Calculated properties

Q: What does PBE give for Al4Mn (space group R-3m) (at 4.5 gigapascals)?
A: The lattice parameter along the a axis is 2.747 Å, the c is 33.26 Å, the D_calc is 3.733 g/cc, the average nearest-neighbour interatomic distance is 2.629 Å and the average of the 12 shortest interatomic distances from the Al site is 2.760 Å.
Experimentally, Al4Mn (phase not stated) at ambient pressure has a density of 3.624 g/cm³ (X-ray).

Task: estimate the PBE result for In4AlGaAs6 (space group C222).
Answer: enthalpy of formation -0.3 eV per atom

Q: What does PBE give for ordered Al0.5In1.5O3 (space group R3)?
A: The D_calc is 6.485 g/cc, the average nearest-neighbour interatomic distance is 2.017 Å, the lattice parameter along the a axis is 5.392 Å, the c is 14.26 Å and the average of the 6 shortest interatomic distances from the Al site is 1.969 Å.

Q: What does GLLB-SC give for cesium hexachlorostannate(IV) (space group Fm-3m) (at 1 gigapascals) (remark: doubtful)?
A: The directional harmonic mean hole mass ⟨1/mh*⟩⁻¹ is 1.712 m₀.